Stillinger-Weber (force field) predicts that Zn3Hg3Se4Te2 (Cm) has a V/N of 27.2 Å^3/atom.

DFT (r2SCAN) predicts that Rb2TeAt6 (I4/m) (remark: doubtful) has an orientationally averaged effective hole mass (harmonic average) of 0.640 mₑ.

SCAN predicts that S substituting for O (next to 1 Cd and 5 Mg) in Mg3CdO4 (Cmmm) (1 in 16) has a theoretical widest DOS gap near the Fermi level E_F of 2.804 eV and a theoretical E_gap (HOMO-LUMO) of 2.804 eV.

PET-OMAD-S (machine-learned potential) predicts that ZrIr4Sn6 (I-42m) (remark: without LO-TO splitting) has a highest-frequency Γ mode without LO–TO splitting of 265 cm^-1.

DFT-PBEsol predicts that RhPtPd2Ga2 (Pmc21) has an incompressibility of 202 GPa.

WC predicts that LiY3 (P63/mmc) has a theoretical band gap E_g of 0.00 eV.

Experimentally, NiTe (NiAs type, P63/mmc) has a formation enthalpy of -8.52 kcal/mol, or -0.185 eV/atom (298 K). PET-OMat-S (machine-learned potential) gives NiTe (I4/m) a formation energy of -0.18 eV per atom.

HISS gives MnFe2Ni2(0001) surface (R-3m) (8.0 Å slab) a max. atomic spin moment m_s of 4.115 μ_B.